Calculated properties

Compound; Method; Remark; Substitutional manganese energy relative to the most stable manganese state there [eV]; Energy of substitutional Mn paired with an Cu-site vacancy, relative to the lowest-energy Mn state there [eV]; Mn interstitial(cy) energy relative to the Mn ground-state configuration there [eV]
Mn diffusion along the Σ17 (410)[001] symmetric tilt grain boundary in fcc Cu; DFT-r2SCAN; this method missed its lab check; 0.00; 0.42; 0.33